- a-InGaZnO (In:Ga:Zn = 5:1:6), Zn atom (bonded to 5 O; to 4 O without the defect; 2.45 Å from the defect) at interstitial H (charge -1; as a hydroxyl; nearest metals Zn at 2.4 Å, Zn at 2.5 Å, Zn at 2.5 Å, Ga at 2.7 Å and In at 2.8 Å): DFT-r2SCAN (remark: such values missed their lab check; a learned potential made the glass; it may ionize in a larger cell; metals trap two of the electrons, and in HSE06 such forms are almost never as stable as charge +1; includes a lasting rearrangement of the glass) quadrupole coupling C_Q of ⁶⁷Zn 6.2 MHz, field-gradient asymmetry η 0.50
- monoclinic HfO2 (P21/c), vacancy of O next to a vacancy of O, charge +1, spin 1/2, on the O site with 4 Hf at a mean 2.20 Å and the O site with 3 Hf at a mean 2.08 Å, about C1 symmetry, nucleus: Hf with 5 O at 2.02 to 2.16 Å, 4.06 Å from the atom with the most spin: PBEsol on HSE06 geometries net spin on the atom (in its Voronoi cell) 0.151 electrons
- half-Heusler MgNiBi (F-43m, cubic): DFT-r2SCAN (remark: not checked against measurements) ballistic conductance per area (across the (001) plane) 0.669 ×10¹⁵ S/m², ballistic conductance per area (across the (110) plane) 0.656 ×10¹⁵ S/m², ballistic conductance per area (across the (111) plane) 0.683 ×10¹⁵ S/m², ballistic conductance per area (mean over all planes) 0.670 ×10¹⁵ S/m²
- bare Mo(110), ordered monolayer of the alcohol C18H38O (R-OH → RO* + ½ H2, R = octadecyl), 4.09 molecules per nm², 2 per cell: optB88-vdW on rev-vdW-DF2 geometries (remark: this kind of calculation missed its lab check; such changes were mostly too negative; noisy by about 0.05 eV) change in work function on coating -1.97 eV
- densified a-SiO2, one H2O molecule: r²SCAN on r²SCAN+rVV10 geometries (remark: not checked against measurements; the glass is a bond-switching model) solution energy at the lowest site (from the free gas, negative if bound, median over 5 cells) -0.37 eV
- reaction vtms* → Si(CH3)2(CHCH2)* + CH3* on Al-terminated θ-CuAl2(001), vtms: vinyltrimethylsilane, SiC5H12: optB88-vdW//rev-vdW-DF2 (remark: not checked against measurements) reaction energy (each species adsorbed separately) 0.10 eV
- clean Si(001)-2×1, with its top layer of Ge, reaction S (adatom) + Ge (top layer) → S (top layer) + Ge (adatom) (an adatom's exchange into the top layer), 2.36 nm² cell: transition-state theory on r²SCAN+rVV10 (remark: not checked against measurements; a spin crossing wasn't calculated; its electronic state is in doubt) log10 of the rate constant of crossing the barrier in s⁻¹ (400 °C) 5.3, log10 of the rate constant of crossing the barrier in s⁻¹ (600 °C) 7.1, log10 of the rate constant of crossing the barrier in s⁻¹ (800 °C) 8.2, log10 of the rate constant of crossing the barrier in s⁻¹ (1000 °C) 9.0
- In1 Ni2 Sc1 (Fm-3m, cubic): r²SCAN + spin-orbit coupling (remark: not checked against measurements) Fermi surface area summed over both spins 33.2 Å⁻², mean Fermi velocity 5.38 ×10⁵ m/s, density of states at the Fermi level 0.586 states/(eV atom)
- water attack on cluster-modeled SiGe (GeH(SiH3)(OH)-SiH3) with Ge-Si bond rupture in aqueous solution, 3 additional explicit water molecules, pure water, direct pathway without an adduct: r²SCAN-D4/SMD//B3LYP-D4 (remark: this method missed its lab check) Gibbs energy of the reactant complex relative to the separated reactants (25 °C) 9.7 kJ/mol, Gibbs energy of the transition state relative to the separated reactants (Ge-O forms, Ge-Si breaks and H transfer, 25 °C) 159.8 kJ/mol, Gibbs energy of the product complex relative to the separated reactants (25 °C) 0.1 kJ/mol
- exit-channel complex of the gas-phase PtF6 + CH3 → PtF5 + CH3F abstraction, multiplicity: doublet: PBE0-D3(BJ)//ωB97X-D3(BJ) (remark: not checked against measurements; strong spin-orbit coupling is left out) enthalpy at 298 K relative to the separated reactants -364.0 kJ/mol
- an isolated pair of neutral N and Tl atoms, lowest electronic state found, relative to the separate atoms: scalar-relativistic CCSD(T) (remark: not checked against measurements) interaction energy (0.5 Å apart) 903.9 eV, interaction energy (0.6 Å apart) 503.2 eV, interaction energy (0.7 Å apart) 289.6 eV
- amorphous TiO2 with 4.1 OH/nm², MoO2Cl2 adsorbed on a full inhibitor layer of bis(dimethylamino)dimethylsilane (bound by SiMe2(NMe2)2 + H* → SiC4H12N* + C2H7N; 2.0 per nm²), supercell area of 1.46 nm²: transition-state theory on HSE06-D3(BJ)//r²SCAN+rVV10 (remark: not checked against measurements; one patch of a glass that a learned potential made; with estimated vibrations) Arrhenius activation energy of molecular desorption (400 °C) 1.27 eV, log10 of the rate constant of molecular desorption in s⁻¹ (250 °C) 4.9, log10 of the rate constant of molecular desorption in s⁻¹ (400 °C) 7.7, log10 of the rate constant of molecular desorption in s⁻¹ (550 °C) 9.4
- reaction Ni(CH2CHCH2)2(a) → Ni(CH2CHCH2)(CH2CCH2)(a) + H(a) on δ-Ni2Si(100), Ni termination, b < a < c axis convention: rev-vdW-DF2 (remark: this method puts whole depositions too far uphill) reaction energy (each species adsorbed separately) 0.21 eV
- amorphous Ga-Zn-O with Ga:Zn = 5:1, O atom (bonded to 3 Ga and 1 Zn; 4.00 Å from the defect) at interstitial H (charge +1; as a hydroxyl; nearest metals Ga at 2.5 Å, Zn at 2.6 Å, Ga at 2.8 Å, Ga at 3.4 Å and Zn at 3.5 Å): HSE06 on r²SCAN geometries (remark: such values missed their lab check; a learned potential made the glass; includes a lasting rearrangement of the glass) quadrupole coupling C_Q of ¹⁷O -1.85 MHz
- theta-Al2O3, vacant Al site, charge +2, spin 3/2, on the Al site with 4 O at a mean 1.77 Å, about C1 symmetry, nucleus: O with 3 Al at 1.76 to 1.84 Å, 7.68 Å from the atom with the most spin: DFT-HSE06 (remark: a lower, rearranged state exists; the state is in doubt; the ground state is unsure) principal ¹⁷O hyperfine value (smallest in size) -0.72 MHz, principal ¹⁷O hyperfine value (middle in size) -0.77 MHz, principal ¹⁷O hyperfine value (largest in size) -5.86 MHz, core-polarization part of the isotropic ¹⁷O hyperfine coupling 1.22 MHz
- the gas-phase dissociative ionization e⁻ + ZrCpCl → ZrCl + Cp⁺ + 2 e⁻: CCSD(T)//ωB97X-D3(BJ) (remark: not checked against measurements; a ground state's spin is unsure) thermochemical threshold energy at 0 K 13.61 eV